Computed values

non-crystalline SiO$_2$ with free OH at an areal density of 1.4 nm⁻², etch step (*O)2SiF2 + HF(g) + NH3(g) → (*O)SiF3 + *OH + NH3(g) (HF breaking the Si-O back bond, with NH3 as the proton's relay; once the site has reacted with 1 HF), at the Si that starts bonded to F at 1.58, F at 1.58, O at 1.59 and O at 1.60 Å, whose 1.60 Å bond breaks, 1.45 nm² cell
functional: r2SCAN+rVV10
remark: one patch of a glass that a learned potential made; one site of one small amorphous model; the surface is metastable, as it has a lower form
length of the newly formed Si–F bond in the product: 1.57 Å
length of the newly formed O–H bond in the product: 0.96 Å

adsorbed HCp on the (110) surface of RuAl terminated by both aluminum and ruthenium
functional: RPBE//rev-vdW-DF2
remark: the same calculation in rev-vdW-DF2 missed its lab check on binding energies
G$_{ads}$ (harmonic), 10 Pa, 200 °C: 0.53 eV
G$_{ads}$ (harmonic), 10 Pa, 300 °C: 0.81 eV
G$_{ads}$ (harmonic), 10 Pa, 400 °C: 1.08 eV

N_3≡Mg configuration, Mg substituting for the dangling-bond Ga, near the interface of SiO$_2$ on the polar GaN faces, 0.6 Å into the GaN from interface 1, the Ga face, (0001), of GaN against SiO2
functional: HISS
remark: one site in one model; shallow levels aren't counted
stable charge state q for E$_F$ anywhere in the GaN band gap: 0.00 e

adsorbed CH on tetragonal WSi$_2$(112) (Si termination, 4.8 Cl/nm² preadsorbed), 1.24 nm² cell
functional: r2SCAN+rVV10//rev-vdW-DF2
remark: the same calculation in rev-vdW-DF2 missed its lab check on clean surfaces; the surface itself rearranges
change in adsorbate binding energy from the clean surface (positive = weakened, negative = strengthened): 0.11 eV

diffusion of the pair of substitutional Mn and a vacancy on Ti sites along the (131) twin boundary in C54 TiSi2, with a the shortest axis and c the longest
functional: DFT-r2SCAN
remark: not checked against measurements
point-defect segregation energy from bulk TiSi$_2$ (negative if exothermic): -1.28 eV

single Y atom on freestanding monolayer 1H-MoTe$_2$ with a V_Mo defect, at the transition state for passing through
functional: r2SCAN+rVV10
normal distance to the central plane of the 2D layer: 2.38 Å
net Bader charge of Y: 1.71 e
atomic moment of yttrium by Hirshfeld analysis: 0.00 μB
total spin moment M$_{tot}$: 1 μB
nearest-neighbour Y–Te distance: 2.76 Å
structural deformation energy of the sheet: 1.86 eV

aqueous conversion of [Ta(C2H4O2)(OH)4]⁻ (distorted octahedral, singlet, ligand bound by 2 alcohol O) to [TaO(C2H5O2)(OH)3(H2O)]⁻ (octahedral, singlet, ligand bound by 1 alcohol O, protonated at alcohol O), balanced by liquid water; ligand, in any protonation state: ethylene glycol
functional: LC-ωPBE-D3(BJ)/SMD//B3LYP-D4 with no outer waters
remark: not checked against measurements
standard Gibbs energy change at 25 °C: 27.8 kJ mol⁻¹

a shorted capacitor of wurtzite Al0.67Sc0.33N (0001) between Pt(111) electrodes, 8 cation planes thick, ordered alloy with zigzag chains of the rarer cation, fcc Pt strained to fit the film, abrupt single-domain model, with Mo in place of the metal of the electrode's first plane at its top interface, polarized away from the top interface, at the interface that the polarization points toward
functional: r2SCAN+rVV10
remark: not checked against measurements; an electrode reconstructed
vertical distance between the outermost film cations and the electrode's surface plane: 2.41 Å
buckling of the first electrode layer: 0.11 Å
Bader charge per unit area of the electrode half nearer the interface: -5.94 e/nm²
avg. Bader charge, outermost film N: -2.18 e
maximum N–cation rumpling at the film's termination (positive for N outward): -0.51 Å

hexagonal La$_2$O$_3$ with a bare (0001) surface, F atom (bonded to C, and to La of the surface) of intact adsorbed hexafluoroacetylacetone (enol), coverage 0.83 per nm²
functional: PBEsol ΔSCF on r2SCAN+rVV10 geometries
remark: not checked against measurements; a little less sure, as it converged slowly
core-level F 1s binding-energy shift relative to F bonded to C in gaseous Hhfac, a mean over 3 such atoms: -1.80 eV

indium gallium oxide (amorphous, 2 In per 1 Ga), O atom (bonded to 3 In and 1 Ga; 2.75 Å from the defect) at an O vacancy (charge +2; the missing O was bonded to 4 In; nearest metals In at 2.3 Å, In at 2.4 Å, In at 2.5 Å, In at 2.8 Å and In at 3.0 Å)
functional: DFT-r2SCAN
remark: not checked against measurements; a learned potential made the glass; without the cell's charged background, about 0.2 eV higher per unit of positive charge; with the core hole its sign may differ
O 1s binding energy shift in the initial-state approximation, relative to the O mean in the pristine film: 0.57 eV
O 1s binding energy shift without final-state effects, relative to the same atom in the absence of the defect: 0.14 eV

hydroxylated α-Al$_2$O$_3$(0001) (15.3 bridging OH/nm²), C atom (in C6H14AlO2; bonded to H, O and 2 C; one of 2 alike) of the adsorbed product of the step O-H* + Al(OiPr)3 → O-Al(OiPr)2* + iPrOH, coverage 0.73 per nm²
functional: r2SCAN ΔSCF on r2SCAN+rVV10 geometries
remark: its lab check passed, but had no case like this; the product may have lower forms
binding energy E$_b$ of the carbon 1s level with respect to the vacuum level of the surface without adsorbates (calibrated to one measured line): 290.18 eV

amorphous In-Ga-Zn oxide (In:Ga:Zn = 4:2:3), O atom (bonded to 3 In and 1 Zn; 2.89 Å from the defect) at an O vacancy holding one H (charge -1; as H on metal; the missing O was bonded to 1 In, 1 Ga and 2 Zn; nearest metals Zn at 1.6 Å, Ga at 1.7 Å, Zn at 2.0 Å, In at 2.6 Å and Zn at 3.2 Å)
functional: HSE06 on r2SCAN geometries
remark: such values missed their lab check; a learned potential made the glass; it may ionize in a larger cell; metals trap two of the electrons, and in HSE06 such forms are almost never as stable as charge +1; the sign means little, as η is near 1
¹⁷O quadrupolar coupling constant C_Q: -2.17 MHz

a free-standing (-111) film of 6 cation layers cut from monoclinic (P21/c) ZrO2, bare, doped with 1 Al for Zr and 1 F for O per 44 Å² cell, dopants in the outermost cation layer
functional: r2SCAN on r2SCAN+rVV10 geometries
remark: the same calculation in r2SCAN+rVV10 missed its lab check
segregation energy E$_{seg}$ relative to the slab centre (negative = favourable): -1.016 eV per Al

clean (111) surface of rhodium, surface Rh atom (bonded to 9 Rh, and to C of the adsorbate; 0.1 Å above the adsorbate-free surface's top heavy atom; one of 2 alike) beside intact adsorbed CpH, coverage 1.01 per nm²
functional: r2SCAN+rVV10
min. Rh-Rh bond distance: 2.67 Å
length of the longest rhodium–rhodium bond: 2.75 Å
r(Rh_surf–C_ads): 2.13 Å

gaseous SiMeBr2, name: dibromo(methyl)silicon
functional: G0W0@ωB97X-D3(BJ)//ωB97X-D3(BJ)
remark: not checked against measurements
E$_B$ of occupied level 7 (numbered from the HOMO, degenerate levels grouped): 12.8 eV
E$_B$ of occupied level 8 (numbered from the HOMO, degenerate levels grouped): 13.0 eV
E$_B$ of occupied level 9 (numbered from the HOMO, degenerate levels grouped): 15.1 eV
E$_B$ of occupied level 10 (numbered from the HOMO, degenerate levels grouped): 16.2 eV
E$_B$ of occupied level 11 (numbered from the HOMO, degenerate levels grouped): 16.8 eV
E$_B$ of occupied level 12 (numbered from the HOMO, degenerate levels grouped): 23.2 eV

zinc-blende GaAs [F-43m], interstitial Fe, charge +1, spin 3/2, about C3v symmetry, nucleus: Ga with 4 As at 2.45 to 2.47 Å, 4.74 Å from the atom with the most spin, mean of 3 alike
functional: PBEsol on HSE06 geometries
net spin within the atom's Voronoi cell: 0.006 electrons